Crystal	Symmetry	System	Theory	Remark	Result
SiBr₄/Si(100)-p(2×2), clean surface with buckled dimers	-	coverage 0.85 per nm², reacted: split into SiBr3 (on Si) and Br (on Si), 1 Br-Si bond opened	r²SCAN+rVV10	this method missed its lab check; other products may be lower	reactive adsorption energy from the gas (negative if exothermic) -2.89 eV
amorphous-phase SiO₂	-	reaction Si-O + H2 → Si-H + H-O of one molecule with one Si-O bond, mean over 3 typical bonds	r²SCAN+rVV10	barely checked against measurements; a learned potential made the glass; probably about 0.2 eV too low, to judge by coupled cluster on molecules	energy of the transition state with respect to the separated reactants (free molecule and glass) 2.64 eV; ETS − E(lowest state of the molecule beside the bond) 2.74 eV
clean (110) surface of tungsten	-	reaction Mo(NtBu)2(NMe2)2 → Mo(NtBu)(NMe2)2* + NtBu* (Mo(NtBu)2(NMe2)2 = bis(tert-butylimido)bis(dimethylamido)molybdenum) at a full inhibitor layer of (dimethylamino)trimethylsilane (bound by SiMe3(NMe2) → SiC5H14N* + ½ H2; 2.0 per nm²), 1.48 nm² cell	rev-vdW-DF2//r²SCAN+rVV10	not checked against measurements; from a constrained structure, not a true saddle; its electronic state is in doubt; the inhibitors move aside, over an unknown barrier	transition-state energy relative to the separated reactants 5.34 eV; surface reaction barrier starting from the adsorbed state 5.93 eV; shift of the transition-state energy by the inhibitor, inhibited less uninhibited surface, each at its best site 9.79 eV
InGaZnO₄ with an amorphous structure	-	O atom (bonded to 1 In and 3 Zn; 3.43 Å from the defect) at an O vacancy (charge 0; the missing O was bonded to 3 In and 1 Zn; nearest metals Zn at 1.6 Å, In at 1.6 Å, In at 2.3 Å, In at 2.5 Å and Ga at 3.6 Å)	r2SCAN	such values missed their lab check; a learned potential made the glass	NQCC C_Q for ¹⁷O 3.33 MHz; asymmetry parameter of the nuclear quadrupole interaction 0.84
monoclinic ZrO2	P21/c	Cu on Zr's site, charge -2, spin 1/2, about C1 symmetry, nucleus: O with 1 Cu at 1.91 Å and 2 Zr at 1.99 to 2.11 Å, 1.91 Å from the atom with the most spin	DD-PBE0 on HSE06 geometries	-	Fermi contact hyperfine coupling a_iso of ¹⁷O -42.8 MHz; uniaxial hyperfine constant b of the oxygen-17 nucleus (A∥ = a + 2b) -10.8 MHz; ¹⁷O quadrupole coupling constant -2.59 MHz; atomic spin population (Voronoi partitioning) 0.061 electrons
pristine iridium (111) substrate	-	surface Ir atom (bonded to 9 Ir, and to N of the adsorbate; 0.3 Å above the adsorbate-free surface's top heavy atom) beside reacted NF3 (split into FN (on Ir) and 2 × F (on Ir)), coverage 0.98 per nm²	r²SCAN+rVV10	other products may be lower	d_min(Ir–Ir) 2.73 Å; longest Ir-Ir bond distance 2.89 Å; substrate–adsorbate bond distance d(Ir–N) 1.79 Å
gaseous InMe3(OH2)	-	name: aquatrimethylindium	ωB97M-V//ωB97X-D3(BJ)	-	In 5p component of the MO hosting the attached electron after dissociation of the anion 47 %; In 5s component of the MO hosting the attached electron after dissociation of the anion 18 %; C 2p component of the MO hosting the attached electron after dissociation of the anion 10 %; H 1s component of the MO hosting the attached electron after dissociation of the anion 9 %; excess-electron orbital weight outside the occupied shells of the isolated atoms (dissociated anion) 10 %; excess-electron orbital RMS radius, dissociated anion 2.3 Å
wurtzite AlN with Sc on 25% of the cation sites, with the dopants confined to every second basal plane	-	stress-free, Al36Sc12N48 cell, uniform polarization reversal through the layered hexagonal structure	r2SCAN	not checked against measurements	activation barrier for ferroelectric switching 145.1 meV per formula unit; energy of the switched state relative to the initial state, with the dopant sites unchanged 0.0 meV per formula unit
atomic Cl adsorbed on GaN(0001), with H on three in four of the top Ga atoms	-	coverage 0.95 per nm²	HSE06-D3//r²SCAN+rVV10	not checked against measurements; the program warned about an electronic state; a self-trapped state could be lower; the gap nearly closes, so it's sensitive to the cell and method; the slab has an unscreened polarization field; at best metastable, as a reacted form is lower in r2SCAN+rVV10	Ead (negative values indicate attraction to the surface) -1.29 eV; E(adsorbate/surface) − E(surface) − ½E(Cl₂) 0.03 eV
pair of neutral Li and Nb atoms in vacuum	-	lowest electronic state found, relative to the separate atoms	scalar-relativistic ωB97M-V	not checked against measurements	interaction energy at a separation of 0.8 Å 66.96 eV; interaction energy at a separation of 0.9 Å 42.80 eV; interaction energy at a separation of 1 Å 27.28 eV; interaction energy at a separation of 1.1 Å 17.36 eV; interaction energy at a separation of 1.2 Å 11.13 eV; interaction energy at a separation of 1.3 Å 7.278 eV
HO₂⁻-mediated Ge–Ge bond oxidation of the Ge model cluster Ge(GeH₃)₃–GeH₃ in water	-	3 further explicit waters, etchant at 1 mol/L, multistep oxidation	PBE0-D3(BJ)/SMD//B3LYP-D4	this method missed its lab check; ωB97M-V's barriers for Ge and SiGe are far above those from measured etch rates	effective activation Gibbs energy at 25 °C (maximum rise above the lowest preceding minimum, reactants included) 107.4 kJ/mol; log10 of the Eyring rate constant per bond (s⁻¹) at 25 °C and 1 M etchant -6.0
2×1 reconstruction of the clean Si(001) surface	-	reaction GeH4(g) → GeH3* + H* (dissociative adsorption; GeH3 goes to the Si atom and H to the As atom) at the two atoms of one dimer (bare Si and bare As), 2.36 nm² cell	HSE06-D3(BJ)//r²SCAN+rVV10	r2SCAN+rVV10 missed its lab check on barriers; a lower path may exist; its electronic state is in doubt	barrier height referenced to the adsorbed state 0.80 eV; transition-state energy relative to the separated reactants 0.71 eV; effective energy barrier (largest climb from any state to any later state on the path) 0.80 eV
transition state of the gas-phase oxidative addition Rh(C2H4)(acac) + CH3CH2I → Rh(C2H4)(C2H5)(acac)I	-	singlet path; acac: acetylacetonate	ωB97X-D3(BJ)	-	length of the breaking C–I bond 2.39 Å; C-I Mayer bond order (breaking bond) 0.67; Rh-C distance (forming bond) 2.45 Å; Mayer bond order of the incipient Rh···C bond 0.36; Rh-I distance (forming bond) 2.58 Å; Mayer bond order of the incipient Rh···I bond 0.73
gaseous In(NCO)⁻	-	doublet, anion of: (isocyanato)indium	ωB97X-D3(BJ)	-	harmonic frequency 1 of 6 (lowest to highest) 31 1/cm; harmonic frequency 2 of 6 (lowest to highest) 225 1/cm; harmonic frequency 3 of 6 (lowest to highest) 650 1/cm; harmonic frequency 4 of 6 (lowest to highest) 663 1/cm; harmonic frequency 5 of 6 (lowest to highest) 1366 1/cm; harmonic frequency 6 of 6 (lowest to highest) 2289 1/cm
pristine copper (111) substrate	-	Ru atom (bonded to 7 C) of intact adsorbed tricarbonyl(1,3-cyclohexadiene)ruthenium, coverage 1.14 per nm²	PBEsol ΔSCF on r²SCAN+rVV10 geometries	not checked against measurements; at best metastable, as a reacted form is lower; less sure for a transition metal in a compound	core-level Ru 3d5/2 binding-energy shift (relative to Ru bonded to 7 C in gaseous Ru(chd)(CO)3, after adding the adsorbate-free surface's work function) -1.39 eV
AlN(10-10), with one NH2 on each top Al and one H on each top N, after replacing 6.5 NH2 per nm² by Cl	-	0.93 nm² cell	r²SCAN+rVV10	-	average Bader charge on added Cl atoms coordinated to 1 Al -0.82 e; mean Cl-Al bond length for added chlorine bonded to 1 Al 2.114 Å